Calculated properties

the gas-phase dissociative electron attachment e⁻ + TiMe3 → TiMe2⁻ + CH3 / B2GP-PLYP-D3(BJ)//ωB97X-D3(BJ) (remark: not checked against measurements) / thermochemical threshold energy at 0 K 2.29 eV
gas-phase ion-pair formation e⁻ + Hf(NHMe)4 → Hf(NHMe)3⁺ + NHMe⁻ + e⁻ / PBE0-D3(BJ)//ωB97X-D3(BJ) (remark: not checked against measurements) / thermochemical threshold energy at 0 K 9.27 eV
gas-phase ion-pair formation e⁻ + GeH(OMe)2 → GeH(OMe)⁻ + OCH3⁺ (rearranged) + e⁻ / r2SCAN-D4//ωB97X-D3(BJ) (remark: not checked against measurements) / thermochemical threshold energy at 0 K 8.82 eV
gas-phase dissociative ionization e⁻ + SiEtCl2 → SiCl2⁺ + C2H5 + 2 e⁻ / CCSD(T)//ωB97X-D3(BJ) (remark: not checked against measurements) / thermochemical threshold energy at 0 K 11.50 eV
gas-phase dissociative ionization e⁻ + Sn(O)Me2 → SnMe2 + O⁺ + 2 e⁻ / B2GP-PLYP-D3(BJ)//ωB97X-D3(BJ) (remark: not checked against measurements) / thermochemical threshold energy at 0 K 17.32 eV
gas-phase dissociative ionization e⁻ + GaH3(NCMe) → GaH2(NCMe) + H⁺ + 2 e⁻, NCMe: acetonitrile / r2SCAN-D4//ωB97X-D3(BJ) (remark: not checked against measurements) / thermochemical threshold energy at 0 K 16.96 eV
electron-attachment-induced cleavage of vapor-phase AsH2Br into neutral AsHBr and the atomic hydrogen anion / B2GP-PLYP-D3(BJ)//ωB97X-D3(BJ) (remark: not checked against measurements) / thermochemical threshold energy at 0 K 2.33 eV
gas-phase ion-pair formation e⁻ + LuMe → Lu⁺ + CH3⁻ + e⁻ / ωB97M-V//ωB97X-D3(BJ) (remark: not checked against measurements) / thermochemical threshold energy at 0 K 8.41 eV
dissociative electron attachment to gas-phase SiH(vinyl) yielding C2H3⁻ and neutral SiH / PBE0-D3(BJ)//ωB97X-D3(BJ) (remark: not checked against measurements) / thermochemical threshold energy at 0 K 3.00 eV
gas-phase dissociative electron attachment e⁻ + PH(tBu) → PH⁻ + tBu / CCSD(T)//ωB97X-D3(BJ) (remark: not checked against measurements) / thermochemical threshold energy at 0 K 1.63 eV
the gas-phase ion-pair formation e⁻ + PtMe → Pt⁻ + CH3⁺ + e⁻ / PBE0-D3(BJ)//ωB97X-D3(BJ) (remark: not checked against measurements) / thermochemical threshold energy at 0 K 11.06 eV
electron-attachment-induced cleavage of vapor-phase IrHF2 into neutral IrF2 and the atomic hydrogen anion / CCSD(T)//ωB97X-D3(BJ) (remark: not checked against measurements) / thermochemical threshold energy at 0 K 2.10 eV
polar dissociation of an isolated CF3CO molecule to CF3⁻ and CO⁺ by electron impact, parent molecule: trifluoroacetyl radical / CCSD(T)//ωB97X-D3(BJ) (remark: not checked against measurements) / thermochemical threshold energy at 0 K 12.44 eV
gas-phase dissociative ionization e⁻ + Mn(MeCp)(CO)3 → Mn(MeCp)(CO)2 + CO⁺ + 2 e⁻ / ωB97M-V//ωB97X-D3(BJ) (remark: the double hybrid and the other functionals disagree; a ground state's spin is unsure) / thermochemical threshold energy at 0 K 16.04 eV
the gas-phase dissociative ionization e⁻ + ZrCl3Br → ZrCl2Br + Cl⁺ + 2 e⁻ / PBE0-D3(BJ)//ωB97X-D3(BJ) (remark: not checked against measurements) / thermochemical threshold energy at 0 K 17.83 eV
gas-phase dissociative ionization e⁻ + SnH2(thf) → SnH2 + THF⁺ + 2 e⁻, thf: tetrahydrofuran / CCSD(T)//ωB97X-D3(BJ) (remark: not checked against measurements) / thermochemical threshold energy at 0 K 10.15 eV
polar dissociation of an isolated Si(SiH3)Cl2 molecule to SiCl2⁻ and SiH3⁺ by electron impact / ωB97M-V//ωB97X-D3(BJ) (remark: not checked against measurements) / thermochemical threshold energy at 0 K 8.30 eV
the gas-phase dissociative ionization e⁻ + CF3CHF → CF3CH⁺ (rearranged) + F + 2 e⁻, parent molecule: 1,2,2,2-tetrafluoroethyl radical / r2SCAN-D4//ωB97X-D3(BJ) (remark: not checked against measurements) / thermochemical threshold energy at 0 K 12.75 eV
gas-phase ion-pair formation e⁻ + GeCl3(acac) → GeCl3⁻ + acac⁺ (rearranged) + e⁻, acac: acetylacetonato / ωB97M-V//ωB97X-D3(BJ) (remark: not checked against measurements) / thermochemical threshold energy at 0 K 7.38 eV
gas-phase ion-pair formation e⁻ + 1,3-C4H6 → CH2CHCCH2⁺ + H⁻ + e⁻, parent molecule: 1,3-butadiene / PBE0-D3(BJ)//ωB97X-D3(BJ) (remark: not checked against measurements) / thermochemical threshold energy at 0 K 11.04 eV
electron-attachment-induced fragmentation of vapor-phase WF4 into WF3⁻ and neutral F / B2GP-PLYP-D3(BJ)//ωB97X-D3(BJ) (remark: not checked against measurements) / thermochemical threshold energy at 0 K 4.22 eV
gas-phase dissociative ionization e⁻ + SeH(iPr) → Se(iPr) + H⁺ + 2 e⁻ / CCSD(T)//ωB97X-D3(BJ) (remark: not checked against measurements) / thermochemical threshold energy at 0 K 16.83 eV
gas-phase DEA pathway from BCl2(NSi2H6) to the fragment anion NSi2H6⁻ and its neutral counterpart BCl2 / CCSD(T)//ωB97X-D3(BJ) (remark: not checked against measurements) / thermochemical threshold energy at 0 K 2.84 eV
electron-attachment-induced fragmentation of vapor-phase B(CF3)Cl2 into B(CF3)Cl⁻ and neutral Cl / CCSD(T)//ωB97X-D3(BJ) (remark: not checked against measurements; a ground state's spin is unsure) / thermochemical threshold energy at 0 K 3.58 eV
electron-attachment-induced cleavage of vapor-phase CrOF3 into neutral CrF3 and the atomic oxygen anion / ωB97M-V//ωB97X-D3(BJ) (remark: not checked against measurements; unsure, as CCSD(T) disagrees) / thermochemical threshold energy at 0 K 1.94 eV
electron-attachment-induced fragmentation of vapor-phase SeI3 into SeI2⁻ and neutral I / ωB97M-V//ωB97X-D3(BJ) (remark: not checked against measurements) / thermochemical threshold energy at 0 K -2.28 eV
appearance of Br⁺ from gaseous CF2BrI under electron impact (co-products: CF2I + 2 e⁻) / PBE0-D3(BJ)//ωB97X-D3(BJ) / thermochemical threshold energy at 0 K 14.37 eV
gas-phase dissociative ionization e⁻ + Ni(CO)3(py) → Ni(CO)3⁺ + pyridine + 2 e⁻, py: pyridine / PBE0-D3(BJ)//ωB97X-D3(BJ) (remark: not checked against measurements; the double hybrid and the other functionals disagree) / thermochemical threshold energy at 0 K 8.57 eV
gas-phase dissociative ionization e⁻ + ZrCpMe → ZrCp + CH3⁺ + 2 e⁻ / r2SCAN-D4//ωB97X-D3(BJ) (remark: not checked against measurements; a ground state's spin is unsure) / thermochemical threshold energy at 0 K 12.98 eV
the gas-phase dissociative electron attachment e⁻ + Ir(dmae) → Ir⁻ + dmae, dmae: 2-dimethylaminoethoxo / ωB97M-V//ωB97X-D3(BJ) (remark: not checked against measurements) / thermochemical threshold energy at 0 K 1.95 eV
the gas-phase dissociative ionization e⁻ + c-C4H2F4 → C4H2F3 (SMILES F[C]1C=CC1(F)F) + F⁺ + 2 e⁻, parent molecule: 3,3,4,4-tetrafluorocyclobutene / PBE0-D3(BJ)//ωB97X-D3(BJ) / thermochemical threshold energy at 0 K 22.13 eV
e + Pt(OAc) → Pt+ + OAc- + e (ion-pair production, gas phase) / CCSD(T)//ωB97X-D3(BJ) (remark: not checked against measurements; includes a large, rough spin-orbit shift) / thermochemical threshold energy at 0 K 8.67 eV